Simulation summary

| formula | case | functional | remark | result |
|---|---|---|---|---|
| gas-phase reaction ZnMeEt → ZnEt + Me | - | a collision-limit estimate on r²SCAN-D4//PBE0-D3(BJ) | not checked against measurements | log10 of an upper bound on the high-pressure rate constant in s⁻¹ at 200 °C -13.2; log10 of an upper bound on the high-pressure rate constant in s⁻¹ at 300 °C -7.7; log10 of an upper bound on the high-pressure rate constant in s⁻¹ at 400 °C -3.9 |
| gas-phase reaction Lu(OtBu)3 → Lu(OtBu)2 + OtBu | - | a collision-limit estimate on ωB97M-V//PBE0-D3(BJ) | not checked against measurements | log10 of an upper bound on the high-pressure rate constant in s⁻¹ at 200 °C -31.8; log10 of an upper bound on the high-pressure rate constant in s⁻¹ at 300 °C -23.0; log10 of an upper bound on the high-pressure rate constant in s⁻¹ at 400 °C -16.7 |
| gas-phase reaction Al(SiH3)3 → Al(SiH3)2 + SiH3 | - | a collision-limit estimate on r²SCAN-D4//PBE0-D3(BJ) | not checked against measurements | log10 of an upper bound on the high-pressure rate constant in s⁻¹ at 200 °C -11.5; log10 of an upper bound on the high-pressure rate constant in s⁻¹ at 300 °C -6.5; log10 of an upper bound on the high-pressure rate constant in s⁻¹ at 400 °C -3.0 |
| gas-phase reaction W(CO)5(thf) → W(CO)4(thf) + CO | thf: tetrahydrofuran | a collision-limit estimate on PBE0-D3(BJ) | not checked against measurements | log10 of an upper bound on the high-pressure rate constant in s⁻¹ at 200 °C -0.9; log10 of an upper bound on the high-pressure rate constant in s⁻¹ at 300 °C 2.4; log10 of an upper bound on the high-pressure rate constant in s⁻¹ at 400 °C 4.7 |
| gas-phase reaction [GaMe2(vinyl)]2 → 2 GaMe2(vinyl) | - | a collision-limit estimate on PBE0-D3(BJ) | not checked against measurements | log10 of an upper bound on the high-pressure rate constant in s⁻¹ at 200 °C 12.9 |
| gas-phase reaction LaCl3(C2H4) → LaCl3 + C2H4 | - | a collision-limit estimate on PBE0-D3(BJ) | not checked against measurements | log10 of an upper bound on the high-pressure rate constant in s⁻¹ at 200 °C 9.3; log10 of an upper bound on the high-pressure rate constant in s⁻¹ at 300 °C 10.5; log10 of an upper bound on the high-pressure rate constant in s⁻¹ at 400 °C 11.4 |
| the gas-phase reaction Ir(OAc)3 → Ir(OAc)2 + OAc | - | a collision-limit estimate on ωB97M-V//PBE0-D3(BJ) | not checked against measurements | log10 of an upper bound on the high-pressure rate constant in s⁻¹ at 200 °C -16.0; log10 of an upper bound on the high-pressure rate constant in s⁻¹ at 300 °C -9.7; log10 of an upper bound on the high-pressure rate constant in s⁻¹ at 400 °C -5.3 |
| gas-phase reaction Si(iPr)Cl3 → SiCl3 + iPr | - | a collision-limit estimate on r²SCAN-D4//PBE0-D3(BJ) | not checked against measurements | log10 of an upper bound on the high-pressure rate constant in s⁻¹ at 200 °C -16.0; log10 of an upper bound on the high-pressure rate constant in s⁻¹ at 300 °C -9.7; log10 of an upper bound on the high-pressure rate constant in s⁻¹ at 400 °C -5.3 |
| the gas-phase reaction RuI2 → RuI + I | - | a collision-limit estimate on r²SCAN-D4//PBE0-D3(BJ) | not checked against measurements; spin-orbit coupling is treated only roughly | log10 of an upper bound on the high-pressure rate constant in s⁻¹ at 200 °C -15.5; log10 of an upper bound on the high-pressure rate constant in s⁻¹ at 300 °C -9.9; log10 of an upper bound on the high-pressure rate constant in s⁻¹ at 400 °C -6.0 |
| gas-phase reaction GaCl3(C2H4) → GaCl3 + C2H4 | - | a collision-limit estimate on PBE0-D3(BJ) | not checked against measurements | log10 of an upper bound on the high-pressure rate constant in s⁻¹ at 200 °C 11.7; log10 of an upper bound on the high-pressure rate constant in s⁻¹ at 300 °C 12.6 |
| gas-phase reaction Sc(thd)3 → Sc(thd)2 + thd | thd: 2,2,6,6-tetramethyl-3,5-heptanedionato | a collision-limit estimate on PBE0-D3(BJ) | not checked against measurements; the functionals disagree widely | log10 of an upper bound on the high-pressure rate constant in s⁻¹ at 200 °C -29.8; log10 of an upper bound on the high-pressure rate constant in s⁻¹ at 300 °C -20.8; log10 of an upper bound on the high-pressure rate constant in s⁻¹ at 400 °C -14.4 |
| gas-phase reaction LaCp2(NiPr2) → LaCp2 + NiPr2 | - | a collision-limit estimate on PBE0-D3(BJ) | not checked against measurements | log10 of an upper bound on the high-pressure rate constant in s⁻¹ at 200 °C -17.0; log10 of an upper bound on the high-pressure rate constant in s⁻¹ at 300 °C -10.5; log10 of an upper bound on the high-pressure rate constant in s⁻¹ at 400 °C -6.0 |
| the gas-phase reaction AlF(OH)2 → AlF(OH) + OH | - | a collision-limit estimate on r²SCAN-D4//PBE0-D3(BJ) | not checked against measurements | log10 of an upper bound on the high-pressure rate constant in s⁻¹ at 200 °C -38.6; log10 of an upper bound on the high-pressure rate constant in s⁻¹ at 300 °C -28.8; log10 of an upper bound on the high-pressure rate constant in s⁻¹ at 400 °C -21.8 |
| gas-phase reaction Al(tBu)Cl2 → AlCl2 + tBu | - | a collision-limit estimate on CCSD(T)//PBE0-D3(BJ) | not checked against measurements | log10 of an upper bound on the high-pressure rate constant in s⁻¹ at 200 °C -13.9; log10 of an upper bound on the high-pressure rate constant in s⁻¹ at 300 °C -8.1; log10 of an upper bound on the high-pressure rate constant in s⁻¹ at 400 °C -4.1 |
| gas-phase reaction [GaCl2(SMe)]2 → 2 GaCl2(SMe) | - | a collision-limit estimate on ωB97M(2)//PBE0-D3(BJ) | not checked against measurements | log10 of an upper bound on the high-pressure rate constant in s⁻¹ at 200 °C 2.5; log10 of an upper bound on the high-pressure rate constant in s⁻¹ at 300 °C 5.5; log10 of an upper bound on the high-pressure rate constant in s⁻¹ at 400 °C 7.6 |
| gas-phase reaction SiH3(iBu) → SiH3 + iBu | - | a collision-limit estimate on ωB97M-V//PBE0-D3(BJ) | not checked against measurements | log10 of an upper bound on the high-pressure rate constant in s⁻¹ at 200 °C -20.8; log10 of an upper bound on the high-pressure rate constant in s⁻¹ at 300 °C -13.9; log10 of an upper bound on the high-pressure rate constant in s⁻¹ at 400 °C -9.0 |
| the gas-phase reaction Pt(C5Me5)Me3 → PtMe3 + C5Me5 | - | a collision-limit estimate on PBE0-D3(BJ) | not checked against measurements | log10 of an upper bound on the high-pressure rate constant in s⁻¹ at 200 °C -11.3; log10 of an upper bound on the high-pressure rate constant in s⁻¹ at 300 °C -5.6; log10 of an upper bound on the high-pressure rate constant in s⁻¹ at 400 °C -1.6 |
| gas-phase reaction AlHI2 → AlI2 + H | - | a collision-limit estimate on PBE0-D3(BJ) | not checked against measurements | log10 of an upper bound on the high-pressure rate constant in s⁻¹ at 200 °C -18.0; log10 of an upper bound on the high-pressure rate constant in s⁻¹ at 300 °C -11.9; log10 of an upper bound on the high-pressure rate constant in s⁻¹ at 400 °C -7.7 |
| the gas-phase reaction Mo(thd)3 → Mo(thd)2 + thd | thd: 2,2,6,6-tetramethyl-3,5-heptanedionato | a collision-limit estimate on ωB97M(2)//PBE0-D3(BJ) | not checked against measurements | log10 of an upper bound on the high-pressure rate constant in s⁻¹ at 200 °C -26.4; log10 of an upper bound on the high-pressure rate constant in s⁻¹ at 300 °C -18.0; log10 of an upper bound on the high-pressure rate constant in s⁻¹ at 400 °C -12.0 |
| the gas-phase reaction Mn(nacnac)2 → Mn(nacnac) + nacnac | nacnac: N,N'-dimethyl-2,4-pentanediiminato | a collision-limit estimate on ωB97M(2)//PBE0-D3(BJ) | not checked against measurements | log10 of an upper bound on the high-pressure rate constant in s⁻¹ at 200 °C -24.1; log10 of an upper bound on the high-pressure rate constant in s⁻¹ at 300 °C -16.3; log10 of an upper bound on the high-pressure rate constant in s⁻¹ at 400 °C -10.8 |
| gas-phase reaction WCl4(NMe2)2 → WCl3(NMe2)2 + Cl | - | a collision-limit estimate on PBE0-D3(BJ) | not checked against measurements | log10 of an upper bound on the high-pressure rate constant in s⁻¹ at 200 °C -10.1; log10 of an upper bound on the high-pressure rate constant in s⁻¹ at 300 °C -5.4; log10 of an upper bound on the high-pressure rate constant in s⁻¹ at 400 °C -2.0 |
| gas-phase reaction NbBr4 → NbBr3 + Br | - | a collision-limit estimate on r²SCAN-D4//PBE0-D3(BJ) | not checked against measurements | log10 of an upper bound on the high-pressure rate constant in s⁻¹ at 200 °C -21.4; log10 of an upper bound on the high-pressure rate constant in s⁻¹ at 300 °C -14.6; log10 of an upper bound on the high-pressure rate constant in s⁻¹ at 400 °C -9.9 |
| gas-phase reaction AsMe2(OSiMe3) → AsMe2 + OSiMe3 | - | a collision-limit estimate on ωB97M-V//PBE0-D3(BJ) | not checked against measurements | log10 of an upper bound on the high-pressure rate constant in s⁻¹ at 200 °C -20.9; log10 of an upper bound on the high-pressure rate constant in s⁻¹ at 300 °C -13.9; log10 of an upper bound on the high-pressure rate constant in s⁻¹ at 400 °C -9.0 |
| the gas-phase reaction B(NH2)2(NMe2) → B(NH2)(NMe2) + NH2 | - | a collision-limit estimate on CCSD(T)//PBE0-D3(BJ) | not checked against measurements | log10 of an upper bound on the high-pressure rate constant in s⁻¹ at 200 °C -37.4; log10 of an upper bound on the high-pressure rate constant in s⁻¹ at 300 °C -27.6; log10 of an upper bound on the high-pressure rate constant in s⁻¹ at 400 °C -20.8 |